First-principles data

LuFeNO in P4/mmm, #123 | TM | D(E) averaged from about 0.2 eV below to about 0.2 eV above E_F 0.613 states/eV per atom | mean magnitude of the group velocity on the Fermi surface 2.155 10⁵ m/s | spin polarization ratio near the Fermi energy -76.22 % | maximum spin magnetic moment on a single atom 3.460 μB
Y2SnTe4 in P-1, #2, Bi(Sn) center, 1 of 5 replaced | vdW-DF3-opt1 (remark: doubtful: it includes the strain energy of another functional's geometry) | substitutional energy 0.6 eV